Calculated properties

[GGA-PBEsol] LaAlSiO (P63mc, No. 186), under an applied pressure of 2.5 GPa: directionally averaged hole effective mass (harmonic mean) = 0.768 m0
[r²SCAN] RbGaHf2O6 (P4/mmm, No. 123), +4.5% (110) biaxial strain, out-of-plane dimension fixed (remark: doubtful): directionally averaged hole effective mass (harmonic mean) = 2.018 m0
[GGA-PBEsol] CsRbCu2SSe (Amm2) (remark: doubtful): directionally averaged hole effective mass (harmonic mean) = 0.511 m0
[r²SCAN] Cs2MgGeS4 (I-42m, No. 121): directionally averaged hole effective mass (harmonic mean) = 0.982 m0, isotropic shear modulus μ (Hill approximation) = 12.73 GPa, Hill-averaged Young's modulus = 32.74 GPa, elastic tensor component C11 = 44.40 GPa, elastic tensor component C12 = 10.58 GPa
[GGA-PBEsol] SrNa2SiTe4 (I222, No. 23): directionally averaged hole effective mass (harmonic mean) = 0.681 m0
[r²SCAN] Al8PAs3Sb4 (C2, No. 5), +1.5% uniaxial strain parallel to [010]: directionally averaged hole effective mass (harmonic mean) = 0.247 m0, E(ε) − E(0) = 1.255 meV atom⁻¹, axial stress under uniaxial loading (tensile positive) = 1.072 GPa
[SCAN] CdZn2Se2Te (P3m1, No. 156) (remark: doubtful: the gap is so narrow that the bands may be inverted): directionally averaged hole effective mass (harmonic mean) = 0.234 m0
[GFN1-xTB (tight binding)] Cu2MgCl4 (Aem2) (remark: doubtful): directionally averaged hole effective mass (harmonic mean) = 5.022 m0
[r²SCAN] Sn4HfS4Se6 (P3m1, No. 156), in the Sn4GeS4Se6 lattice: directionally averaged hole effective mass (harmonic mean) = 0.554 m0
[GGA-PBEsol] Ba3Sr2PbO6 (C2), on the lattice of Ba3Sr2CaO6 (remark: doubtful): directionally averaged hole effective mass (harmonic mean) = 1.023 m0
[vdW-DF2] InGaAl2BAs5 (Cm, No. 8): directionally averaged hole effective mass (harmonic mean) = 0.346 m0
[HSE06+D3] C2F6Hg2O6S2 (P-1, No. 2), under an applied pressure of 1.5 GPa (remark: doubtful): directionally averaged hole effective mass (harmonic mean) = 5.088 m0
[rSCAN] Rb2SnClBr5 (I4mm, No. 107) (remark: doubtful): directionally averaged hole effective mass (harmonic mean) = 1.254 m0
[r²SCAN] ZnPb4S4Se (P1, No. 1): directionally averaged hole effective mass (harmonic mean) = 0.359 m0
[PBEsol+D3] K4AuI2Cl (P-1, No. 2) (remark: doubtful): directionally averaged hole effective mass (harmonic mean) = 1.926 m0
[r²SCAN] NaAgI6 (P-1, No. 2) (remark: doubtful): directionally averaged hole effective mass (harmonic mean) = 0.954 m0